| Formula | Space group | Case | Method | Remark | Result |
|---|---|---|---|---|---|
| HfPt₂Cu | - | thin (100)-oriented layer, thickness ≈ 8 Å, indexed as {110} in the underlying tetragonal cell, Zn substituted for the outermost Cu | r²SCAN | - | density of states within about 0.2 eV of the Fermi energy 0.776 states/eV per atom |
| orthorhombic Sr₃Mg₂Au₃Sn(010) surface | Amm2 | 13.5-Å-thick slab | GGA-PBEsol | - | density of states within about 0.2 eV of the Fermi energy 0.652 states/eV per atom |
| tetragonal V₂WRh(110) surface | P4/mmm | 8.6-Å-thick slab | HISS+SOC | - | density of states within about 0.2 eV of the Fermi energy 0.505 states/eV per atom |
| tetragonal Y₅AgIn₄(101) surface | P4/mmm | 10.5-Å-thick slab | BLYP | - | density of states within about 0.2 eV of the Fermi energy 1.030 states/eV per atom |
| tetragonal Ti₈Al(001) surface | I4/mmm | 7.9-Å-thick slab | HSE | - | density of states within about 0.2 eV of the Fermi energy 0.720 states/eV per atom |
| tetragonal MoIr₃Al₂ | P4/mmm | - | HSE | - | density of states within about 0.2 eV of the Fermi energy 0.149 states/eV per atom |
| monoclinic HfZrV₂Se₈ | C2/m | ultrathin sheet, layer count 1 | r²SCAN | - | density of states within about 0.2 eV of the Fermi energy 0.279 states/eV per atom; spin polarisation in the vicinity of the Fermi level 62.55 %; maximum site-projected spin moment 1.439 μ_B |
| monoclinic Sr₂Ir₂Sn(100) surface | C2/c | 9.9-Å-thick slab | MS0 | - | density of states within about 0.2 eV of the Fermi energy 0.845 states/eV per atom |
| Ca₂MgIn₆ | - | thin (10-10)-oriented layer, ≈11-Å-thick layer with the outermost In substituted by Al, indices in the ordered crystal's lattice basis | optB88-vdW | - | density of states within about 0.2 eV of the Fermi energy 0.393 states/eV per atom |
| CoNi2Cu5 | R3m | - | GGA-PBEsol | - | density of states within about 0.2 eV of the Fermi energy 0.709 states/eV per atom; spin polarisation in the vicinity of the Fermi level -44.78 %; shear modulus (VRH average) 75.75 GPa; Young's modulus (Voigt–Reuss–Hill average) 200.8 GPa; elastic stiffness c11 326.0 GPa; elastic stiffness c12 141.6 GPa |
| tetragonal SmOBr(100) surface | P4/nmm | 3.9-Å-thick slab | PBEsol+SOC | - | density of states within about 0.2 eV of the Fermi energy 2.369 states/eV per atom; maximum site-projected spin moment 5.013 μ_B; maximum magnitude of the site-projected orbital moment 1.851 μ_B |
| monoclinic Sc₈RuCu₂(110) surface | C2/m | 4.5-Å-thick slab | rev-vdW-DF2 | - | density of states within about 0.2 eV of the Fermi energy 1.395 states/eV per atom |
| hexagonal HfTiPd₄Al₂ | P-6m2 | - | HSE | - | density of states within about 0.2 eV of the Fermi energy 0.479 states/eV per atom |
| Pd6Sn2Si | P-62m | (10-10) surface, 12.0 Å film | GGA-PBEsol | - | density of states within about 0.2 eV of the Fermi energy 0.316 states/eV per atom |
| hexagonal VB₂(10-11) surface | - | 7.8-Å-thick slab | GGA-PBEsol | - | density of states within about 0.2 eV of the Fermi energy 0.366 states/eV per atom |
| GeSbTe3 | P21/m | sheet, 1 layer | SOGGA | - | density of states within about 0.2 eV of the Fermi energy 0.536 states/eV per atom |
| ScCoBN | P4/nmm | - | GGA-PBEsol | - | density of states within about 0.2 eV of the Fermi energy 0.298 states/eV per atom; shear modulus (VRH average) 122.9 GPa; Young's modulus (Voigt–Reuss–Hill average) 312.6 GPa; elastic stiffness c11 337.3 GPa; elastic stiffness c12 174.5 GPa; elastic stiffness c13 145.7 GPa |
| tetragonal Hf₂NbAg(110) surface | P4/mmm | 7.1-Å-thick slab | GGA-PBEsol | doubtful | density of states within about 0.2 eV of the Fermi energy 1.389 states/eV per atom |
| Zr5FePt2 | Pbam | (100) surface, 10.7 Å film | r²SCAN+rVV10 | - | density of states within about 0.2 eV of the Fermi energy 0.756 states/eV per atom |
| Ti4Nb3Pt2 | - | (10-10) film, about 8 Å thick (on the ordered crystal's own axes) | r²SCAN | - | density of states within about 0.2 eV of the Fermi energy 0.827 states/eV per atom |
| Nb₃W₄Mo₄ | - | thin (100)-oriented layer, ≈14-Å-thick layer with the outermost W substituted by Ta, indices in the ordered crystal's lattice basis | r²SCAN | - | density of states within about 0.2 eV of the Fermi energy 0.748 states/eV per atom |
| tetragonal W₂IrRh(110) surface | P4/mmm | 5.8-Å-thick slab | HSE | - | density of states within about 0.2 eV of the Fermi energy 0.591 states/eV per atom |
| orthorhombic BaTeSe | Imm2 | - | MS-B86bl | - | density of states within about 0.2 eV of the Fermi energy 0.201 states/eV per atom |
| Hf4C2AsSe | P-6m2 | (11-20) surface, 8.5 Å film | GGA-PBEsol | - | density of states within about 0.2 eV of the Fermi energy 0.465 states/eV per atom |
| rhombohedral SrPtAl₂(11-20) surface | R-3m | 10.8-Å-thick slab | GGA-PBEsol | doubtful | density of states within about 0.2 eV of the Fermi energy 0.757 states/eV per atom |
| cubic ScHfIrCo(110) surface | F-43m | 4.5-Å-thick slab | r²SCAN+SOC | - | density of states within about 0.2 eV of the Fermi energy 0.832 states/eV per atom; maximum site-projected spin moment 1.385 μ_B; maximum magnitude of the site-projected orbital moment 0.082 μ_B |
| HfCoAl | P-62m | - | SCAN+rVV10 | - | density of states within about 0.2 eV of the Fermi energy 0.694 states/eV per atom |
| orthorhombic Ba₂LaO₃(010) surface | Immm | 10.6-Å-thick slab | HSE | - | density of states within about 0.2 eV of the Fermi energy 0.263 states/eV per atom |
| monoclinic Hf₂Mo₂C₃(110) surface | C2/m | 9.0-Å-thick slab | GGA-PBEsol | - | density of states within about 0.2 eV of the Fermi energy 0.502 states/eV per atom |
| tetragonal Zr₄Ru(101) surface | I4/m | 12.1-Å-thick slab | GGA-PBEsol | - | density of states within about 0.2 eV of the Fermi energy 1.087 states/eV per atom |
| monoclinic Pd₃AuCu(001) surface | C2/c | 4.5-Å-thick slab | GGA-PBEsol | - | density of states within about 0.2 eV of the Fermi energy 1.555 states/eV per atom |
| orthorhombic RuNi₄(001) surface | Immm | 18.6-Å-thick slab | r²SCAN | - | density of states within about 0.2 eV of the Fermi energy 1.349 states/eV per atom |